Q: What does WC give for a 2D sheet of MnBiSbTe₄?
A: The maximum local spin moment is 4.210 μ_B.

Task: estimate the HSE06@PBE result for MgZn5O6 (space group R3).
Answer: calculated band gap 2.87 eV

Task: estimate the PBE result for MgZn₂O₃ (space group Cmc2₁) (-1% (010) biaxial strain).
Answer: E(ε) − E(0) 1.502 meV/atom and mean in-plane stress σ_∥ (positive = tensile) -1.786 GPa

Task: estimate the SevenNet-0 (machine-learned potential) result for TeSnO4 (space group Cmmm).
Answer: formation energy from the elements -1.27 eV atom⁻¹

Task: estimate the PET-OMat-S (machine-learned potential) result for Sc₂InGaAl₂N₆ (space group C2) (C2 site ordering, fraction of unlike pairs = 43%).
Answer: total energy minus that of the C2 configuration in which 71% of pairs are unlike -1.013 meV/atom

Q: What does GFN1-xTB (tight binding) give for ordered Si₀.₅Ge₀.₅ (space group Pmma) ([001] axis strained uniaxially by -1.6%)?
A: The E(ε) − E(0) is 1.380 meV/atom and the uniaxial stress (tension positive) is -1.172 GPa.

Q: What does PBEsol give for a sheet of CoTe2?
A: The calculated band gap is 0.00 eV.

Q: What does PBEsol give for B2 TiPt (P = 6 GPa)?
A: The average DOS within approximately ±0.2 eV of the Fermi level is 1.359 states/eV per atom and the mean magnitude of the group velocity on the Fermi surface is 4.085 10⁵ m/s.